Crystal  Case  Theory  Remark  Result
amorphous HfO<sub>2</sub> surface with an OH density of 6.7 nm⁻²  (cyclopentadienyl)tris(dimethylamido)hafnium adsorbed on a full inhibitor layer of trimethoxy(phenyl)silane (bound by SiPh(OMe)3 + H* → SiC8H11O2* + CH4O; 2.5 per nm²), 1.19 nm² periodic slab, gas held at 10 Pa  transition-state theory on ωB97M-V//r2SCAN+rVV10  not checked against measurements; one patch of a glass that a learned potential made; with estimated vibrations  log10 of the equilibrium fractional coverage by the intact molecule, ignoring reactions (250 °C) -7.3
bare cubic TaN(100), distorted  MoO2Cl2 adsorbed on a full inhibitor layer of acetic acid (bound by AcOH → C2H3O2* + ½ H2; 5.2 per nm²), less one molecule per cell,, 1.54 nm² cell  r2SCAN+rVV10  not checked against measurements; its electronic state is in doubt; the ideal slab's distortion is peculiar to this cell  molecular adsorption energy (negative if bound) -4.27 eV